{"formula": "orthorhombic HfO₂", "sg": "Pca2₁", "case": "nearest-neighbor Mg_{Hf}–F_{O} pair, charge 0, spin 1/2, on the O site with 3 Hf at a mean 2.10 Å, about C1 symmetry, nucleus: Hf with 7 O at 2.02 to 2.24 Å, 2.24 Å from the atom with the most spin", "xc": "DD-PBE0 on HSE06 geometries", "remark": "this charge is never the stable one; the electron may be partly the host's own; the isotropic part lacks core polarization", "isotropic component of the ¹⁷⁷Hf hyperfine tensor [MHz]": -15.4, "¹⁷⁷Hf anisotropic hyperfine parameter b (A∥ = a + 2b) [MHz]": 0.31}
{"formula": "HfZrO4", "sg": "Pc", "case": "La on Zr's site next to Si on Hf's site, polar orthorhombic phase, Hf and Zr in alternate (001) planes, charge 0, spin 1/2, about C1 symmetry, nucleus: Hf with 7 O at 1.99 to 2.25 Å, 1.99 Å from the atom with the most spin", "xc": "PBEsol on HSE06 geometries", "remark": "a lower, rearranged state exists; the isotropic part lacks core polarization", "isotropic component of the ¹⁷⁷Hf hyperfine tensor [MHz]": -18.3, "¹⁷⁷Hf anisotropic hyperfine parameter b (A∥ = a + 2b) [MHz]": -0.44}